YAuOS (Cmme), +2% biaxial strain in the (001) plane, other dimensions held | B3LYP | theoretical E_gap 1.78 eV
Ca2RuPtO6 (No. 12) | r2SCAN+rVV10 | electronic DOS in a window of about ±0.2 eV centered on the Fermi energy 0.117 states/eV per atom | spin polarization near the Fermi level -99.47 % | largest local magnetic moment (spin contribution) 1.523 μB
TiNbPb2As2 (No. 99) | HSEsol (remark: without LO-TO splitting) | ω_max(Γ) 287 1/cm
Cr2Se2ClI (No. 25), (001) in-plane biaxial strain of +1% | r2SCAN+rVV10 | length of lattice vector a 3.688 angstrom | b lattice parameter 5.069 angstrom | unit-cell parameter c 7.889 angstrom | theoretical density 4.777 g cm⁻³ | average distance from each atom to its closest neighbor 2.514 angstrom | shortest center-to-vertex distance in the I coordination polyhedron 2.692 angstrom